crystal, symmetry, functional, remark, transverse speed of sound in a polycrystal [km/s], elastic Debye temperature [K], measured
KGaGeSe3S, P1, DFT-HSE06, -, 1.800, 193.1, -
hcp Fe, P63/mmc, DFT-PBEsol, doubtful: two programs disagree under PBEsol, 4.705, 725.8, "Fe (phase not stated): Debye temperature = 467 K (calorimetric, approximate high-temperature limit); Fe (α, Im-3m): transverse speed of sound = 3.24 km/s (298 K)"
Li2ZnSiSe2S2, C2, DFT-r2SCAN, -, 2.558, 308.1, -
ordered MgZr0.5Ti0.5O3, C2/m, DFT-PBEsol, -, 4.603, 689.5, -
ordered Cd0.25Hg0.5Zn0.25Te, Amm2, DFT-PBEsol, -, 1.497, 156.5, -
In2Ga5P7, R3m, DFT-PBEsol, -, 3.187, 378.9, -
SrAl2S2Se2, Cccm, HSE12s, -, 2.538, 285.5, -
ordered AgGaS0.5Te1.5, C2, DFT-PBEsol, -, 1.776, 197.1, -
ordered Hf0.25Zr0.75Pd2, Immm, PET-MAD-S 1.6 (machine-learned potential), -, 1.638, 214.7, -
BaAu2SiSe2Te2, C2, HSE12s, -, 1.165, 123.6, -
LaTaNbRu3, I4/mmm, DFT-HSE06, -, 2.716, 345.8, -
ordered Ge0.9Si0.1, R3m, DFT (LDA), -, 3.289, 388.2, -